Relaxed structures from a DFT study of one Sr atom on free-standing monolayer GaS with one S vacancy in the upper face

They can include metastable forms and reference structures, such as a clean host or a free molecule. Learned potentials proposed many of the starting structures, and made any amorphous part.

A slab (Ga32S31Sr), relaxed in r2SCAN+rVV10:
64
Lattice="14.3082 0 0 -7.1541 12.3913 0 0 0 19" pbc="T T F"
S 7.077 12.346 6.499
S 10.667 0.007 6.585
S -1.789 3.174 6.588
S -5.296 9.249 6.568
S 5.331 9.231 6.575
S 7.104 0.012 6.749
S 8.916 3.099 6.71
S 3.558 6.145 6.741
S -3.566 6.199 6.685
S 0.013 6.203 6.708
S 7.142 6.168 6.705
S -1.776 9.302 6.705
S 1.779 9.29 6.677
S 1.753 3.052 6.775
S 5.32 3.073 6.753
S -3.635 12.384 6.773
Ga 12.486 1.069 7.598
Ga 3.598 10.339 7.65
Ga 7.17 10.266 7.577
Ga 8.939 1.021 7.744
Ga 10.742 4.128 7.731
Ga 5.351 7.226 7.736
Ga 8.946 7.239 7.725
Ga 1.625 0.938 7.784
Ga -0.03 4.136 7.795
Ga 7.118 4.109 7.791
Ga -1.778 7.236 7.765
Ga 1.79 7.236 7.778
Ga -3.592 10.295 7.786
Ga 0.005 10.324 7.78
Ga 5.303 1.019 7.851
Ga 3.533 4.086 7.852
Ga 12.856 1.275 10.003
Ga 7.524 10.493 9.977
Ga 1.06 0.613 10.147
Ga 3.659 10.377 10.085
Ga 8.947 1.071 10.19
Ga 7.101 4.098 10.228
Ga 0.03 4.167 10.249
Ga 10.723 4.16 10.17
Ga -1.758 7.25 10.205
Ga 5.399 7.208 10.18
Ga 8.961 7.21 10.165
Ga 1.83 7.268 10.215
Ga -3.541 10.334 10.242
Ga 0.049 10.346 10.216
Ga 5.248 1.004 10.291
Ga 3.492 4.055 10.292
S 10.944 0.082 11.129
S 5.54 9.427 11.109
S 7.18 0.015 11.29
S 1.698 2.989 11.277
S 5.331 3.081 11.349
S 8.944 3.111 11.275
S -1.825 3.19 11.286
S -3.563 6.209 11.259
S 3.603 6.219 11.29
S 7.165 6.189 11.269
S 0.039 6.255 11.297
S -5.317 9.221 11.28
S -1.728 9.306 11.297
S 1.909 9.368 11.253
S -3.737 12.372 11.267
Sr 6.263 11.842 12.501

A slab (Ga32S31Sr), relaxed in r2SCAN+rVV10:
64
Lattice="14.3082 0 0 -7.1541 12.3913 0 0 0 19" pbc="T T F"
S 0.068 0.155 6.396
S 1.829 3.262 6.432
S -3.457 12.366 6.525
S -1.816 3.147 6.622
S -5.363 9.325 6.637
S 5.409 3.123 6.674
S 8.959 3.088 6.74
S -0.018 6.226 6.674
S 3.616 6.258 6.743
S -1.793 9.291 6.692
S 3.587 12.333 6.681
S 0.073 12.382 6.689
S 7.146 6.233 6.774
S 10.684 6.227 6.768
S 1.804 9.291 6.754
S 5.397 9.329 6.777
Ga 1.925 1.179 7.481
Ga 12.586 1.039 7.612
Ga 7.213 10.54 7.615
Ga 5.406 1.028 7.694
Ga 0.033 4.121 7.654
Ga 3.567 4.134 7.694
Ga -3.592 10.366 7.723
Ga 9.006 1.005 7.779
Ga 7.171 4.143 7.793
Ga 10.748 4.137 7.787
Ga -1.792 7.242 7.78
Ga 1.771 7.215 7.788
Ga 8.914 7.323 7.812
Ga -0.013 10.323 7.769
Ga 3.595 10.313 7.848
Ga 5.378 7.277 7.869
Ga 7.482 11.434 9.825
Ga 1.919 0.896 9.897
Ga 12.642 0.675 10.046
Ga 5.446 1.028 10.133
Ga -0.003 3.994 10.1
Ga 3.513 4.004 10.131
Ga 8.975 0.996 10.231
Ga 7.172 4.133 10.228
Ga 10.755 4.066 10.224
Ga 1.713 7.133 10.221
Ga -1.832 7.195 10.211
Ga -0.088 10.29 10.202
Ga -3.646 10.367 10.182
Ga 5.293 7.161 10.309
Ga 8.83 7.369 10.26
Ga 3.497 10.183 10.299
S 12.573 2.855 11.149
S 3.666 0.045 11.194
S 1.741 2.887 11.15
S 5.364 3.078 11.229
S -0.073 6.052 11.244
S 8.67 9.602 11.192
S 8.957 3.06 11.307
S 3.483 6.03 11.262
S 7.141 6.193 11.344
S 10.661 6.205 11.264
S 1.629 9.208 11.299
S -1.89 9.27 11.278
S 3.627 12.296 11.333
S 0.03 12.36 11.278
S 5.006 9.037 11.586
Sr 6.331 11.187 12.604

A slab (Ga32S31Sr), relaxed in r2SCAN+rVV10:
64
Lattice="14.3082 0 0 -7.1541 12.3913 0 0 0 19" pbc="T T F"
S -7.058 12.337 6.441
S -5.252 9.204 6.471
S 5.267 9.195 6.473
S 3.619 0.024 6.684
S 1.759 3.11 6.72
S 5.381 3.086 6.745
S 3.536 6.149 6.683
S 7.176 6.149 6.703
S -0.016 6.199 6.738
S -1.77 9.309 6.712
S 1.773 9.301 6.707
S 3.631 12.386 6.704
S 7.212 0.031 6.808
S -1.765 3.085 6.787
S 8.996 3.077 6.797
S -3.549 6.155 6.761
Ga 7.172 10.19 7.369
Ga 12.684 0.945 7.688
Ga 1.765 1.001 7.748
Ga 5.345 7.201 7.672
Ga 8.959 7.25 7.725
Ga -3.604 10.332 7.696
Ga 3.616 10.3 7.711
Ga 5.369 1.028 7.825
Ga 3.557 4.1 7.785
Ga 7.178 4.098 7.815
Ga -1.785 7.25 7.809
Ga 1.779 7.231 7.774
Ga 0.005 10.33 7.809
Ga 9.047 1.014 7.857
Ga 0.005 4.146 7.869
Ga 10.773 4.116 7.903
Ga 6.876 10.39 9.733
Ga 13.29 0.448 9.978
Ga 5.341 7.112 10.114
Ga -3.682 10.436 10.142
Ga 1.441 1.14 10.226
Ga 3.547 4.12 10.22
Ga -1.827 7.316 10.246
Ga 1.768 7.272 10.212
Ga 8.882 7.312 10.173
Ga 3.576 10.344 10.169
Ga -0.031 10.374 10.241
Ga 9.108 1.047 10.31
Ga 5.319 1.06 10.267
Ga 7.191 4.084 10.252
Ga -0.08 4.2 10.316
Ga 10.817 4.157 10.345
S 8.695 9.516 11.12
S 3.386 0.078 11.237
S 5.337 9.181 11.174
S 3.942 12.375 11.242
S 7.198 0.042 11.309
S 5.356 3.12 11.326
S 1.766 3.171 11.321
S 3.557 6.2 11.268
S 7.145 6.197 11.252
S -3.65 6.333 11.303
S -0.02 6.325 11.325
S -1.896 9.413 11.274
S 1.789 9.353 11.285
S 8.985 3.101 11.373
S -1.766 3.185 11.409
Sr 6.658 11.36 12.559

A slab (Ga32S31Sr), relaxed in r2SCAN+rVV10:
64
Lattice="14.3082 0 0 -7.1541 12.3913 0 0 0 19" pbc="T T F"
S -3.423 12.332 6.426
S -6.995 12.363 6.395
S 1.819 3.205 6.516
S -1.768 3.071 6.636
S 8.962 9.234 6.616
S 5.401 3.111 6.669
S -0.011 6.181 6.687
S 7.146 6.203 6.734
S 3.598 6.252 6.685
S -1.779 9.25 6.668
S 1.785 9.295 6.746
S 5.315 9.321 6.678
S 0.064 12.38 6.735
S 8.962 3.061 6.767
S 10.727 6.127 6.762
S 3.615 12.389 6.772
Ga 1.98 1.07 7.474
Ga 12.725 0.963 7.618
Ga -3.577 10.347 7.647
Ga 7.187 10.371 7.608
Ga 5.356 1.01 7.687
Ga 0.02 4.085 7.718
Ga 3.585 4.156 7.689
Ga 10.79 4.046 7.805
Ga 7.165 4.128 7.788
Ga -1.786 7.206 7.775
Ga 1.771 7.207 7.764
Ga 8.949 7.228 7.781
Ga 5.366 7.286 7.776
Ga -0.028 10.305 7.781
Ga 3.566 10.335 7.839
Ga 8.98 1.007 7.86
Ga 13.636 0.745 9.827
Ga 1.727 1.205 9.889
Ga 6.903 10.596 10.043
Ga 5.216 1.027 10.124
Ga 3.605 4.189 10.128
Ga -3.704 10.38 10.094
Ga -0.004 4.037 10.177
Ga 7.157 4.133 10.223
Ga -1.847 7.195 10.205
Ga 1.705 7.159 10.197
Ga 5.342 7.264 10.226
Ga 8.891 7.268 10.218
Ga -0.128 10.295 10.215
Ga 8.835 0.992 10.301
Ga 10.786 3.952 10.253
Ga 3.406 10.315 10.29
S 3.362 0.053 11.143
S 8.752 9.449 11.145
S 12.643 2.695 11.183
S 1.865 3.14 11.192
S 5.34 3.094 11.223
S -1.957 9.29 11.237
S 8.924 3.076 11.338
S -0.079 6.107 11.272
S 10.697 6.117 11.258
S 3.557 6.226 11.273
S 7.121 6.216 11.302
S 1.628 9.187 11.293
S 5.299 9.373 11.327
S -0.2 12.38 11.256
S 3.167 12.199 11.572
Sr 5.682 12.275 12.605

A slab (Ga32S31Sr), relaxed in r2SCAN+rVV10:
64
Lattice="14.3082 0 0 -7.1541 12.3913 0 0 0 19" pbc="T T F"
Sr 5.312 11.448 6.29
S -3.49 12.369 7.828
S 1.802 3.193 7.853
S 7.194 0 8.014
S 5.391 3.107 7.978
S 8.971 3.064 8.042
S 10.729 6.134 8.049
S -0.017 6.197 7.993
S 3.578 6.242 7.971
S 7.158 6.192 8.005
S -1.8 9.284 7.991
S 1.789 9.323 8.034
S 8.937 9.254 7.952
S -7.025 12.362 7.98
S 12.554 3.013 8.084
S 5.326 9.3 8.08
S 10.775 0.012 8.285
Ga 5.356 1.019 9.037
Ga 2.034 1.171 9.02
Ga 3.575 4.15 9.014
Ga -3.599 10.355 9.019
Ga 0.046 4.128 9.098
Ga 7.172 4.121 9.086
Ga -1.799 7.223 9.09
Ga 1.761 7.227 9.08
Ga 5.367 7.153 9.116
Ga 8.955 7.225 9.1
Ga -0.038 10.328 9.104
Ga 8.847 1.077 9.24
Ga 10.765 4.074 9.161
Ga 7.24 10.285 9.236
Ga 3.509 10.262 9.304
Ga 12.726 1.029 9.351
Ga 1.593 1.218 11.44
Ga 5.255 1.028 11.484
Ga 7.189 4.116 11.525
Ga 3.582 4.173 11.454
Ga -1.849 7.236 11.521
Ga 1.725 7.23 11.524
Ga 8.897 7.287 11.544
Ga -0.101 10.33 11.547
Ga -3.727 10.399 11.468
Ga 13.495 0.676 11.637
Ga 10.815 3.993 11.604
Ga -0.005 4.112 11.557
Ga 5.342 7.254 11.555
Ga 8.949 0.967 11.68
Ga 3.477 10.343 11.748
Ga 6.848 10.602 11.699
S 3.393 0.074 12.5
S 5.354 3.11 12.521
S -1.939 9.326 12.543
S 8.79 9.407 12.542
S -1.67 2.906 12.577
S 8.943 3.085 12.646
S 1.861 3.216 12.596
S -0.061 6.205 12.582
S 3.545 6.214 12.554
S 7.133 6.193 12.581
S 10.699 6.164 12.568
S 1.639 9.251 12.644
S -0.133 12.388 12.601
S 5.262 9.225 12.71
S 3.543 12.368 12.685

A slab (Ga32S31Sr), relaxed in r2SCAN+rVV10:
64
Lattice="14.3082 0 0 -7.1541 12.3913 0 0 0 19" pbc="T T F"
Sr 12.511 1.032 6.298
S 3.616 0.004 7.949
S 8.955 9.251 7.949
S 5.374 3.097 8.026
S 1.769 3.153 7.961
S 3.549 6.208 8.003
S 7.156 6.182 8.026
S -1.804 9.298 8.046
S 5.304 9.277 7.96
S 7.195 0.016 8.078
S 8.979 3.073 8.081
S 10.734 6.145 8.078
S -0.031 6.191 8.051
S 1.773 9.316 8.052
S -7.083 12.346 8.057
S 10.802 0.009 8.297
S 12.544 3.026 8.296
Ga 5.351 1.023 9.111
Ga 3.571 4.143 9.074
Ga 7.152 4.127 9.119
Ga -1.807 7.24 9.146
Ga 1.765 7.238 9.112
Ga 5.348 7.221 9.074
Ga 8.941 7.239 9.111
Ga 7.144 10.16 9.149
Ga -3.621 10.347 9.076
Ga -0.023 10.33 9.146
Ga 1.923 1.117 9.15
Ga 0.102 4.18 9.232
Ga 3.582 10.206 9.232
Ga 8.897 1.065 9.271
Ga 10.677 4.146 9.27
Ga 12.699 0.925 9.559
Ga 3.56 4.157 11.517
Ga 5.331 7.224 11.517
Ga -3.722 10.405 11.52
Ga 5.276 1.035 11.557
Ga 1.53 1.209 11.606
Ga 7.186 4.108 11.56
Ga -1.848 7.272 11.582
Ga 1.738 7.253 11.556
Ga 8.893 7.297 11.556
Ga -0.071 10.35 11.583
Ga 6.871 10.455 11.605
Ga 9.02 0.994 11.711
Ga 10.8 4.075 11.71
Ga -0.029 4.157 11.685
Ga 3.537 10.333 11.686
Ga 13.47 0.481 11.813
S 7.088 0.016 12.64
S 3.406 0.074 12.572
S 5.351 3.117 12.581
S 3.545 6.211 12.576
S 7.126 6.192 12.58
S 10.681 6.237 12.639
S -1.914 9.362 12.594
S 8.791 9.396 12.572
S -1.725 3.022 12.665
S 8.94 3.095 12.702
S 1.838 3.231 12.697
S -0.05 6.27 12.651
S 5.273 9.18 12.697
S 1.696 9.293 12.651
S 3.669 12.368 12.666

A slab (Ga32S31Sr), relaxed in r2SCAN+rVV10:
64
Lattice="14.3082 0 0 -7.1541 12.3913 0 0 0 19" pbc="T T F"
Sr 5.294 11.315 6.243
S -1.783 3.139 8.013
S -5.329 9.281 8.013
S 7.101 0.014 8.117
S 5.326 3.075 8.122
S 8.923 3.102 8.084
S 3.562 6.143 8.118
S -3.567 6.205 8.071
S 0.017 6.192 8.094
S 7.146 6.179 8.085
S 5.306 9.215 8.064
S -1.785 9.313 8.095
S 1.791 9.295 8.089
S 7.065 12.342 8.079
S 3.478 12.379 8.058
S 3.509 0.003 8.191
S 1.756 3.041 8.186
Ga 10.746 4.137 9.141
Ga 8.953 7.243 9.141
Ga 8.841 1.077 9.206
Ga -0.024 4.134 9.226
Ga 7.119 4.111 9.176
Ga 5.352 7.118 9.209
Ga -1.772 7.24 9.162
Ga 1.787 7.217 9.187
Ga -3.588 10.306 9.228
Ga -0.011 10.332 9.187
Ga 3.535 10.304 9.226
Ga 5.31 1.029 9.252
Ga 12.444 1.138 9.256
Ga 3.544 4.084 9.25
Ga 7.207 10.211 9.26
Ga 1.722 0.998 9.354
Ga 9.025 1.039 11.646
Ga 7.114 4.109 11.614
Ga 10.75 4.15 11.58
Ga 8.966 7.241 11.58
Ga -1.746 7.254 11.6
Ga 1.837 7.266 11.625
Ga 5.411 7.297 11.648
Ga 0.058 10.35 11.626
Ga 1.011 0.591 11.673
Ga 5.271 0.999 11.694
Ga 12.863 1.195 11.708
Ga 0.023 4.149 11.683
Ga 3.499 4.061 11.693
Ga -3.548 10.338 11.684
Ga 3.709 10.403 11.659
Ga 7.464 10.551 11.711
S 10.912 0.088 12.633
S 8.95 3.121 12.648
S -3.553 6.213 12.626
S 7.178 6.193 12.649
S 5.53 9.407 12.633
S 7.197 0.018 12.676
S 1.718 3.001 12.678
S 5.349 3.089 12.722
S 3.611 6.221 12.675
S 0.045 6.258 12.684
S -1.711 9.302 12.685
S 1.891 9.352 12.663
S -3.691 12.38 12.678
S -1.825 3.235 12.755
S -5.267 9.2 12.757

A slab (Ga32S31Sr), relaxed in r2SCAN+rVV10:
64
Lattice="14.3082 0 0 -7.1541 12.3913 0 0 0 19" pbc="T T F"
S -5.252 9.231 6.243
S -3.465 12.325 6.239
S -7.119 12.372 6.175
S 10.831 0.029 6.419
S 12.545 2.996 6.423
S 1.791 3.08 6.398
S 5.372 3.091 6.394
S -3.521 6.15 6.394
S 0.055 6.14 6.413
S 3.626 6.17 6.449
S 7.164 6.196 6.398
S -1.682 9.231 6.351
S 1.863 9.273 6.411
S 5.385 9.304 6.403
S 0.067 12.366 6.39
S 8.961 3.089 6.459
Ga 1.829 0.915 7.268
Ga 7.279 10.355 7.271
Ga 5.391 0.994 7.4
Ga 9.03 0.984 7.445
Ga 8.992 7.227 7.404
Ga -3.493 10.278 7.354
Ga -0.037 4.06 7.474
Ga 3.562 4.084 7.481
Ga 7.152 4.132 7.456
Ga 10.819 4.079 7.452
Ga -1.727 7.187 7.457
Ga 1.824 7.207 7.48
Ga 5.399 7.265 7.483
Ga 0.066 10.295 7.454
Ga 3.617 10.395 7.469
Ga 12.704 0.926 7.784
Ga 1.736 0.594 9.683
Ga 7.508 10.599 9.688
Ga 5.34 0.999 9.832
Ga 8.958 7.268 9.836
Ga -3.451 10.253 9.813
Ga 8.921 0.969 9.874
Ga 3.502 4.037 9.923
Ga -0.044 4.071 9.931
Ga 7.022 4.205 9.892
Ga 10.778 4.177 9.882
Ga -1.726 7.184 9.9
Ga 1.826 7.205 9.905
Ga 5.407 7.336 9.925
Ga 0.068 10.293 9.896
Ga 3.601 10.389 9.924
S 1.659 2.771 10.862
S 8.897 3.122 10.878
S -3.594 6.243 10.945
S -5.28 9.314 10.895
S 5.579 9.569 10.857
S -3.549 12.306 10.892
S -0.049 12.382 10.94
Sr 13.162 0.66 11.046
S 5.322 3.054 10.98
S 0.068 6.153 10.988
S 3.615 6.172 10.967
S 7.169 6.254 10.981
S -1.705 9.246 10.965
S 1.858 9.256 10.987
S -1.878 3.362 11.265
S 3.302 12.332 11.257
Ga 10.382 2.242 12.825

A slab (Ga32S31Sr), relaxed in r2SCAN+rVV10:
64
Lattice="14.3082 0 0 -7.1541 12.3913 0 0 0 19" pbc="T T F"
S 0.048 0.05 6.175
S -5.235 9.29 6.219
S -3.452 12.385 6.221
S -1.684 9.276 6.278
S 1.891 9.314 6.315
S 5.433 9.346 6.328
S 7.252 0.052 6.353
S 10.855 0.091 6.368
S 1.82 3.132 6.363
S 5.408 3.147 6.372
S 8.998 3.158 6.407
S -3.498 6.19 6.385
S 0.076 6.191 6.365
S 3.658 6.215 6.411
S 7.2 6.239 6.37
S -1.743 3.047 6.463
Ga 7.299 10.415 7.249
Ga 1.845 0.98 7.262
Ga -3.473 10.333 7.32
Ga 0.084 10.339 7.319
Ga 5.414 1.051 7.363
Ga 9.071 1.067 7.406
Ga -1.704 7.238 7.417
Ga 1.848 7.26 7.407
Ga 5.436 7.317 7.435
Ga 9.018 7.281 7.383
Ga 3.654 10.434 7.36
Ga 0.009 4.122 7.465
Ga 3.591 4.129 7.451
Ga 10.826 4.132 7.491
Ga 7.196 4.179 7.45
Ga 12.705 0.964 7.799
Ga 1.728 0.676 9.682
Ga 0.055 10.321 9.742
Ga 7.508 10.681 9.669
Ga 5.306 1.084 9.8
Ga 8.979 1.141 9.841
Ga 1.848 7.2 9.839
Ga 8.99 7.327 9.814
Ga -3.44 10.316 9.78
Ga 3.675 10.445 9.797
Ga -0.033 4.125 9.906
Ga 3.54 4.081 9.894
Ga 7.148 4.207 9.888
Ga 10.766 4.198 9.931
Ga -1.706 7.23 9.862
Ga 5.453 7.374 9.876
S 7.149 0.02 10.822
S 1.698 2.843 10.847
S 5.593 9.614 10.82
S 3.647 6.229 10.922
S -3.563 6.316 10.925
S 7.204 6.299 10.942
S -1.666 9.315 10.91
S 1.88 9.323 10.854
S -5.263 9.386 10.864
S -3.538 12.362 10.875
S 5.364 3.108 10.953
S 8.928 3.165 10.976
S 0.102 6.227 10.956
Sr 13.157 0.762 11.14
S -1.803 3.448 11.195
S 3.31 12.321 11.164
Ga 1.549 11.27 12.825

A slab (Ga32S31Sr), relaxed in r2SCAN+rVV10:
64
Lattice="14.3082 0 0 -7.1541 12.3913 0 0 0 19" pbc="T T F"
S 3.681 0.009 6.233
S 0.017 0.056 6.172
S -5.27 9.312 6.24
S -1.707 9.305 6.315
S 1.837 9.332 6.32
S 5.415 9.342 6.295
S 7.227 0.067 6.372
S 10.824 0.133 6.362
S -1.775 3.079 6.449
S 1.787 3.145 6.367
S 5.384 3.155 6.38
S 8.968 3.154 6.449
S -3.531 6.211 6.394
S 0.04 6.211 6.352
S 3.631 6.22 6.388
S 7.175 6.244 6.377
Ga 1.816 0.988 7.249
Ga -3.507 10.353 7.343
Ga 3.634 10.45 7.275
Ga 7.252 10.425 7.264
Ga 5.39 1.066 7.392
Ga 3.566 4.141 7.445
Ga -1.733 7.255 7.426
Ga 1.823 7.263 7.388
Ga 5.402 7.32 7.423
Ga 8.984 7.298 7.393
Ga 0.053 10.373 7.377
Ga 9.039 1.063 7.46
Ga -0.025 4.148 7.458
Ga 7.165 4.188 7.47
Ga 10.798 4.152 7.501
Ga 12.685 1.002 7.784
Ga 1.736 0.705 9.673
Ga 3.673 10.488 9.692
Ga 7.487 10.737 9.689
Ga 5.335 1.078 9.828
Ga 1.833 7.204 9.812
Ga 8.95 7.351 9.821
Ga -3.476 10.334 9.801
Ga 0.007 10.411 9.813
Ga 8.917 1.104 9.911
Ga 3.521 4.082 9.889
Ga -0.066 4.168 9.901
Ga 7.124 4.209 9.907
Ga 10.73 4.225 9.937
Ga -1.736 7.256 9.868
Ga 5.413 7.354 9.869
S 1.658 2.857 10.836
S 1.882 9.335 10.787
S 5.51 9.588 10.824
S 7.108 0.05 10.93
S 3.612 6.227 10.923
S -3.601 6.346 10.927
S 7.171 6.309 10.948
S -1.706 9.33 10.929
S -5.312 9.408 10.875
S -3.56 12.385 10.885
S 5.333 3.121 10.963
S 8.912 3.17 10.987
S 0.087 6.262 10.953
Sr 13.166 0.874 11.096
S 3.36 12.292 11.145
S -1.83 3.528 11.219
Ga 3.281 10.228 12.828

A slab (Ga32S31Sr), relaxed in r2SCAN+rVV10:
64
Lattice="14.3082 0 0 -7.1541 12.3913 0 0 0 19" pbc="T T F"
S -3.376 12.274 6.967
S 3.368 12.273 6.963
S -0.002 6.295 7.141
S 0 0.097 7.243
S 5.368 3.117 7.233
S 8.936 3.117 7.234
S -1.782 9.268 7.24
S 1.777 9.267 7.239
S -0.003 12.379 7.223
S -1.785 3.147 7.335
S 1.781 3.148 7.333
S -3.603 6.243 7.263
S 3.599 6.243 7.263
S 7.152 6.246 7.272
S -5.381 9.36 7.32
S 5.377 9.361 7.321
Ga 2.192 0.883 8.208
Ga 12.102 0.877 8.218
Ga 5.367 1.023 8.257
Ga 8.936 1.022 8.256
Ga 3.603 4.176 8.329
Ga 7.152 4.163 8.314
Ga 10.702 4.176 8.33
Ga -0.003 4.378 8.308
Ga -1.794 7.231 8.324
Ga 1.789 7.23 8.324
Ga -3.533 10.342 8.318
Ga -0.002 10.311 8.302
Ga 3.527 10.343 8.316
Ga 5.375 7.285 8.369
Ga 8.929 7.285 8.369
Ga 7.152 10.473 8.389
Sr -0.008 1.804 9.634
Ga 5.361 1.035 10.709
Ga 8.946 1.034 10.709
Ga -0.001 10.312 10.735
Ga 3.583 4.125 10.751
Ga 10.721 4.127 10.752
Ga 7.152 4.171 10.754
Ga -1.792 7.204 10.776
Ga 1.788 7.204 10.775
Ga 5.387 7.325 10.806
Ga 8.917 7.324 10.805
Ga -3.52 10.284 10.797
Ga 3.517 10.285 10.795
Ga 7.165 10.94 10.795
Ga 1.992 0.395 10.891
Ga 12.321 0.389 10.919
Ga -0.002 4.342 10.885
S 7.152 0.008 11.746
S 1.772 2.981 11.667
S 12.531 2.988 11.672
S 5.374 3.091 11.804
S 8.93 3.091 11.803
S 3.583 6.205 11.838
S 10.721 6.207 11.839
S -1.751 9.249 11.84
S 1.749 9.248 11.839
S -5.402 9.421 11.813
S 5.401 9.424 11.808
S 7.152 6.229 11.858
S -0.001 6.281 11.985
S -3.307 12.282 12.03
S 3.298 12.278 12.037

A slab (Ga32S31Sr), relaxed in r2SCAN+rVV10:
64
Lattice="14.3082 0 0 -7.1541 12.3913 0 0 0 19" pbc="T T F"
Sr 1.882 1.094 5.803
S 6.89 12.253 6.989
S 7.158 0.005 7.406
S 10.672 -0.001 7.386
S -1.781 3.102 7.374
S 5.379 3.119 7.395
S 8.942 3.103 7.418
S -0.023 6.219 7.379
S 3.571 6.217 7.406
S 7.147 6.213 7.418
S -5.369 9.32 7.374
S -1.792 9.284 7.38
S 1.747 9.283 7.412
S 5.323 9.263 7.386
S 10.719 6.203 7.457
S 3.605 0.008 7.67
S 1.796 3.14 7.659
Ga 12.568 0.976 8.378
Ga 7.117 10.418 8.379
Ga 8.94 1.028 8.495
Ga 5.444 1.08 8.527
Ga 10.744 4.111 8.49
Ga -0.066 4.192 8.504
Ga 3.642 4.193 8.524
Ga 7.173 4.155 8.494
Ga -1.781 7.246 8.495
Ga 1.765 7.221 8.489
Ga 5.348 7.249 8.494
Ga 8.921 7.271 8.489
Ga -3.568 10.257 8.508
Ga -0.03 10.33 8.49
Ga 3.548 10.323 8.46
Ga 1.617 0.94 9.756
Ga 12.802 0.717 10.852
Ga 8.975 1.026 10.929
Ga -0.038 4.13 10.925
Ga 10.787 4.059 10.931
Ga 7.184 4.161 10.944
Ga -1.788 7.241 10.941
Ga 1.759 7.207 10.937
Ga 5.365 7.28 10.928
Ga 8.896 7.334 10.93
Ga -3.607 10.312 10.929
Ga -0.045 10.332 10.938
Ga 3.534 10.314 10.897
Ga 7.01 10.752 10.853
Ga 5.419 1.094 10.953
Ga 3.643 4.165 10.95
S 3.476 0.081 11.716
S 1.796 2.988 11.713
S 12.597 2.897 11.919
S 10.71 6.198 11.947
S 5.375 9.374 11.926
S 8.795 9.482 11.92
S 3.64 12.38 11.926
S 7.171 0.001 12.023
S 8.967 3.097 12.003
S -0.025 6.18 12.034
S 3.575 6.23 12.022
S 7.154 6.239 12.002
S -1.825 9.299 12.035
S 1.749 9.284 11.984
S 5.406 3.136 12.057
Ga 1.432 0.842 13.197

A slab (Ga32S31Sr), relaxed in r2SCAN+rVV10:
64
Lattice="14.3082 0 0 -7.1541 12.3913 0 0 0 19" pbc="T T F"
S 5.23 9.172 6.429
S 7.043 12.248 6.395
S -5.295 9.195 6.519
S -3.617 12.367 6.636
S 3.508 12.386 6.62
S -1.747 3.109 6.682
S 8.946 3.083 6.737
S 3.528 6.127 6.737
S 7.14 6.14 6.672
S 10.762 6.13 6.688
S -0.005 6.179 6.749
S -1.803 9.292 6.691
S 1.739 9.288 6.671
S 7.09 0.019 6.764
S 1.761 3.049 6.771
S 5.317 3.081 6.769
Ga 7.085 10.124 7.477
Ga 1.62 0.872 7.617
Ga 12.537 0.961 7.609
Ga 5.343 7.229 7.69
Ga 8.954 7.19 7.692
Ga -3.634 10.313 7.72
Ga 3.587 10.296 7.651
Ga 5.256 1.005 7.807
Ga 8.931 1.009 7.784
Ga 0.007 4.116 7.841
Ga 7.14 4.104 7.79
Ga 10.773 4.082 7.779
Ga -1.807 7.235 7.767
Ga 1.777 7.244 7.784
Ga -0.028 10.316 7.777
Ga 3.528 4.092 7.861
Ga 0.97 0.194 9.825
Ga 7.325 10.276 9.892
Ga 12.87 1.096 10.045
Ga 8.971 7.157 10.131
Ga 5.428 7.343 10.127
Ga 3.679 10.39 10.097
Ga 8.995 1.039 10.221
Ga 7.147 4.108 10.225
Ga 10.765 4.115 10.23
Ga -1.815 7.316 10.2
Ga 1.818 7.336 10.217
Ga -3.665 10.358 10.18
Ga -0.008 10.375 10.208
Ga 5.175 1.056 10.254
Ga 3.588 4.226 10.302
Ga 0.069 4.266 10.292
S 10.953 0.069 11.147
S 5.511 9.434 11.145
S 3.156 0.077 11.184
S 7.156 6.201 11.225
S 8.932 9.188 11.195
S 1.861 9.422 11.24
S 7.095 0.05 11.26
S -1.694 3.096 11.329
S 5.348 3.106 11.34
S 8.969 3.098 11.305
S -3.55 6.18 11.276
S -0.02 6.369 11.296
S 3.659 6.356 11.258
S -1.834 9.388 11.274
S 1.819 3.532 11.575
Sr 0.63 1.313 12.605

A slab (Ga32S31Sr), relaxed in r2SCAN+rVV10:
64
Lattice="14.3082 0 0 -7.1541 12.3913 0 0 0 19" pbc="T T F"
Sr 12.682 0.622 6.551
S 1.819 3.165 7.446
S -1.776 3.264 7.467
S -5.241 9.244 7.459
S -3.392 12.384 7.461
S 7.261 0.034 7.644
S 5.369 3.134 7.638
S 8.914 3.101 7.625
S -3.559 6.216 7.552
S 0.052 6.274 7.611
S 3.572 6.294 7.585
S 7.139 6.286 7.63
S 5.296 9.471 7.6
S -1.722 9.345 7.681
S 1.868 9.44 7.746
S -6.853 12.269 8.391
Ga 0.026 4.128 8.591
Ga 3.547 4.208 8.634
Ga 10.745 4.152 8.619
S 10.906 0.262 8.662
Ga 5.428 1.032 8.686
Ga 2.242 1.229 8.727
Ga 7.144 4.205 8.684
Ga -1.778 7.238 8.665
Ga 1.8 7.307 8.72
Ga 5.333 7.333 8.685
Ga 9.012 7.258 8.657
Ga -3.579 10.377 8.65
Ga 7.286 9.916 8.817
Ga 0.034 10.398 8.792
Ga 8.79 1.177 8.93
Ga 3.624 10.323 9.004
Ga 14.255 0.037 10.811
Ga 12.124 0.954 10.94
Ga -0.044 4.074 11.042
Ga 5.317 1.026 11.144
Ga 1.944 1.238 11.144
Ga 3.514 4.197 11.082
Ga 7.122 4.182 11.117
Ga 10.652 4.177 11.066
Ga -1.828 7.229 11.092
Ga 5.316 7.304 11.143
Ga 8.955 7.273 11.104
Ga -3.663 10.388 11.122
Ga 1.738 7.239 11.161
Ga -0.03 10.376 11.233
Ga 8.725 1.105 11.349
Ga 7.107 10.108 11.254
Ga 3.534 10.257 11.422
S 12.403 3.047 12.024
S 5.309 3.14 12.127
S -0.065 6.15 12.138
S 7.129 6.255 12.141
S 3.549 6.229 12.196
S 10.714 6.198 12.18
S -1.859 9.303 12.153
S 3.569 0.026 12.267
S 10.543 0.018 12.331
S 1.771 3.239 12.252
S 8.885 3.217 12.278
S -5.323 9.252 12.296
S 7.01 0.009 12.389
S 1.676 9.246 12.353
S 5.331 9.215 12.449
